DFT results

According to r2SCAN meta-GGA, AlB2-type niobium diboride (P6/mmm) has a thermal pressure coefficient along the a axis at room temperature of 4.7 MPa/K, a temperature derivative of thermal pressure in the b direction at room temperature of 4.7 MPa/K and a c-axis thermal pressure coefficient at room temperature of 6.6 MPa/K.
At the r2SCAN meta-GGA level, 24R-carborundum shows an E_nonpolar − E_polar of 462 meV atom⁻¹.
At the r²SCAN+rVV10 level, digallium triselenide (I4_1md) shows a Ga-projected mean phonon frequency of 178 cm⁻¹ and a Se-projected mean phonon frequency of 148 cm⁻¹.
At the HSE06 with spin–orbit coupling level, n-type conduction in ordered Mg0.5Zn0.5SiP2 (I-4) shows a 900 K Seebeck coefficient when doped to 1e+18 carriers per cubic centimeter of -551 μV K⁻¹, a 900 K Seebeck coefficient when doped to 1e+19 carriers per cubic centimeter of -358 μV K⁻¹, a 900 K Seebeck coefficient when doped to 1e+20 carriers per cubic centimeter of -198 μV K⁻¹ and a 900 K Seebeck coefficient when doped to 1e+21 carriers per cubic centimeter of -92 μV K⁻¹.
At the r²SCAN+rVV10 and HSE06 level, potassium hexaiodotechnetate (P2_1/c) shows a static k value of 7.2.
According to r2SCAN meta-GGA, LiTl3Mo2O8 (P63mc) has an ε∞ of 3.95, an ionic contribution to the dielectric constant of 19.9, an optical refractive index of 1.99, a birefringence magnitude of 0.024, a R (below Eg) of 0.109 and an electronic polarisability of 29.2 Å³ per formula unit.
According to r2SCAN meta-GGA, Y3SnC (Pm-3m) has an electron–phonon coupling constant λ of 0.27, a percentage of the electron-phonon coupling constant λ from the three lowest branches of 18 %, a SC transition temperature (Tc) of 0.00 K, a Tc^aniso of 0.00 K, a renormalized Sommerfeld coefficient γ0(1 + λep) of 6.6 mJ/(K² mol of formula units) and a spin-summed density of states at the Fermi energy of 0.44 per eV per atom.
At the r²SCAN+rVV10 level, CsAgBr2 (P4/nmm) shows a 1D u_rms(Cs) at 298 K of 0.189 Å, a 1D u_rms(Ag) at 298 K of 0.194 Å and a 1D u_rms(Br) at 298 K of 0.202 Å.
At the PBEsol on HSE06 bands with spin–orbit coupling level, n-type conduction in ferroelectric orthorhombic hafnium dioxide shows a DOS effective mass including valley degeneracy at room temperature of 4.3 m₀, an effective DOS at room temperature of 22 ×10¹⁹ per cm³, a model-predicted Seebeck coefficient α at a doping level of 1e18 cm⁻³ and T = 300 K of -610 μV K⁻¹, a modeled maximum power factor at room temperature of 6.6 μW/(cm K²), an ε∞ of 4.40 and a static relative permittivity of 23.4.
According to r2SCAN meta-GGA, AgGaSnSe4 (I-4) (remark: signs depend on the cell's orientation) has a second-order NLO tensor element d14 of 59.5 pm/V and a second-order NLO tensor element d31 of -11.5 pm/V.
According to HSE06 hybrid DFT, the Sb 3d5/2 XPS peak of ordered Ga0.25Al0.75Sb (P-43m) has an electron binding energy with the valence band edge Ev taken as zero of 524.66 eV.
According to r²SCAN with spin–orbit coupling, Cu2HgSnTe2S2 (C2) (remark: The undoped crystal's own electrons and holes change the coefficient by 10 μV/K or more up to 10¹⁹ per cm³ at 300 K, up to 10²⁰ at 600 K and up to 10²⁰ at 900 K, and the second set's often at heavier doping and lower temperature too. Those values, of which some even have their sign reversed, hang on the gap, and on giving electrons and holes the same relaxation time. r2SCAN usually makes a gap too narrow. HSE06 gives these bands a gap of 0.51 eV) has a relaxation-time-normalized conductivity at room temperature (undoped, third-highest principal value) of 0.33 ×10¹⁸ per Ω m s, a relaxation-time-normalized conductivity at 600 K (undoped, third-highest principal value) of 1.5 ×10¹⁸ per Ω m s and a relaxation-time-normalized conductivity at 900 K (undoped, third-highest principal value) of 3.8 ×10¹⁸ per Ω m s.